1. antiphase boundary on (0 1 1) with displacement vector 1/2[1 0 0] in fluorite PtAl2: LAK + Landauer transport (remark: the same calculation in r2SCAN missed its lab check on pure metals' clean boundaries) RA 0.890 fΩ m², mean electron reflection probability 44.5 %, Landauer G/A 0.4997 ×10¹⁵ S/m²
2. gas-phase ion-pair formation e⁻ + Ru(allyl)Cl(CO)3 → RuCl(CO)3⁻ + allyl⁺ + e⁻: r²SCAN-D4//ωB97X-D3(BJ) (remark: not checked against measurements) 0 K thermochemical threshold energy 7.78 eV
3. freestanding Hf0.5Zr0.5O2 membrane with (111) faces and 5 cation layers, derived from the polar oIII polymorph (Pca2_1), P ∥ c, alt. Hf/Zr planes, O swapped for 2 F on both sides, 4× per side per 45 Å²: LDA on r²SCAN+rVV10 geometries (remark: not checked against measurements) polymorph energy of the bulk from which the slab was cut, measured from the monoclinic (P21/c) bulk 43.3 meV per cation, electron potential energy in vacuum outside the positive polar surface minus that outside the negative one -0.61 eV
4. CaCu2Ge2 (space group I4/mmm): PBEsol + Boltzmann transport (remark: the same calculation in r2SCAN missed its lab check) ρph along the a axis at 673 K 28.7 μΩ·cm, ρc(673 K), phonon-limited 16.5 μΩ·cm, average electrical resistivity over crystal directions at 673 K, phonon scattering only 23.1 μΩ·cm
5. one adsorbed silver atom on a dimerized Si(100)-(2×1) surface whose dimer atoms each carry a single chlorine atom: transition-state theory on HSE06//r²SCAN+rVV10 with r²SCAN+rVV10's prefactor (remark: the same calculation in r2SCAN+rVV10 missed its lab check on barriers; may depend on the cell and k-mesh) hopping rate per path in the second easiest direction at 25 °C 630 s⁻¹, hopping rate per path in the second easiest direction at 100 °C 43000 s⁻¹, hopping rate per path in the second easiest direction at 250 °C 5.2e+06 s⁻¹, hopping rate per path in the second easiest direction at 400 °C 7.5e+07 s⁻¹
6. monoclinic Ga2O3, Cu(i) defect, net charge +1 per defect, number density 1 x 10^20/cm^3, scattering by free charge carriers excluded: PBEsol (partly with r²SCAN force constants) + T-matrix and Boltzmann transport (remark: the same calculation in r2SCAN missed its lab check on dopants that give free carriers; the defect's scattering is probably a little low; the longest shear waves are probably too slow) avg. phonon-defect relaxation rate 1/τ_def (f = 1 THz) 0.48 ns⁻¹
7. AlSb (space group F-43m), P on Al's site, neutral, 1e20 defects/cm³: r²SCAN + T-matrix and Boltzmann transport (remark: this method missed its lab check) average phonon-defect relaxation rate 1/τ at 0.5 THz, force-constant change only 0.48 ns⁻¹, average phonon-defect relaxation rate 1/τ at 1 THz, force-constant change only 15 ns⁻¹, average phonon-defect relaxation rate 1/τ at 1.5 THz, force-constant change only 190 ns⁻¹, average phonon-defect relaxation rate 1/τ at 2 THz, force-constant change only 70 ns⁻¹, average phonon-defect relaxation rate 1/τ at 3 THz, force-constant change only 46 ns⁻¹
8. isolated neutral Br–Nb diatomic system, lowest-lying state found, taken as positive with the positive pole at Nb: scalar-relativistic r²SCAN μ at 2.2 Å separation 2.36 D
9. Si3Ge (P-4m2) with B on 2.08% of the Ge sites (2.5×10²⁰ cm⁻³), ordered alloy, periodic array of neutral dopants, at the undoped r2SCAN lattice, no spin-orbit coupling: LAK on r²SCAN geometries (remark: not checked against measurements) distance of EF below the VB edge (undoped host, equal number of holes, jellium countercharge) 0.143 eV
10. 1/4 ML O on Ir(111): RPBE (remark: the added element's arrangement is assumed) vacuum work function 5.5 eV
11. adsorbed CH3CH(CH3)NCHCNC(CH3)CH3 on Ni(111): rev-vdW-DF2 q_Bader(ads) -0.59 e, change in work function due to adsorption of one adsorbate per 1.32 nm² -1.34 eV, highest harmonic vibrational frequency of the adsorbate 3033 1/cm
12. amorphous In-Ga-Zn oxide (In:Ga:Zn = 1:1:2), Ga atom (bonded to 4 O; 2.80 Å from the defect) at interstitial H (charge -1; as a hydroxyl; nearest metals Zn at 2.3 Å, Zn at 2.3 Å, Ga at 2.5 Å, Ga at 2.8 Å and In at 3.0 Å): HSE06 on r²SCAN geometries (remark: such values missed their lab check; a learned potential made the glass; metals trap two of the electrons, and in HSE06 such forms are almost never as stable as charge +1) ⁷¹Ga quadrupole coupling constant (C_Q) 14.7 MHz
13. Cl-passivated Ge(110), reaction GeH4(g) + Cl* → GeH3* + HCl(g) (exchange with a surface group; the two bonds swap partners) at a surface Ge atom, periodic surface cell, 1.36 nm²: transition-state theory on r²SCAN+rVV10 (remark: not checked against measurements; includes the strain of a crowded layer) log10 of the reaction rate per free site in s⁻¹ from the gas at 1 Torr and 300 °C -17.4, log10 of the reaction rate per free site in s⁻¹ from the gas at 1 Torr and 400 °C -14.4, log10 of the reaction rate per free site in s⁻¹ from the gas at 1 Torr and 500 °C -12.1, log10 k (s⁻¹) for barrier crossing from the adsorbed state, 300 °C -10.5, log10 k (s⁻¹) for barrier crossing from the adsorbed state, 400 °C -7.3
14. hydroxylated monoclinic HfO2(-111), with 2.3 terminal OH and 2.3 bridging OH per nm², band of the C-C stretch of CH bonded to two C (the 2nd highest in wavenumber of 3 such; one mode per cell) at the reacting site after the step OH* + aniline → NHPh* + H2O, 1.3 nm² cell: DFT (PBEsol) (remark: such values missed their lab check in r2SCAN+rVV10; the product may have lower forms) harmonic normal-mode frequency 1361 1/cm
15. monoclinic ZrO2 (space group P2_1/c), Vac(O) defect, O site type: 3 × Zr at mean 2.09 Å, spin polarization 0 μB at q = +2 and 1 μB at q = +1: hybrid DFT (HSE06) (remark: the host also self-traps holes; such values missed their lab check) luminescence band width at 0 K for capture of a hole by the defect with charge +1 0.54 eV
16. a-Al2O3 (7.2 F/nm²), N atom (bonded to 3 H, and to Al of the surface) of intact adsorbed NH3, 0.90 nm⁻² coverage: PBEsol ΔSCF on r²SCAN+rVV10 geometries (remark: not checked against measurements; one small patch, and a learned potential made the glass; the surface is metastable, as it has a lower form; a bond of the surface opens) ΔEB(N 1s) relative to N bound to 3 H in NH3(g) 2.23 eV